DFT (PBEsol) gives NaTeF$_{5}$ (Cm) a formation enthalpy of -2.34 eV per atom.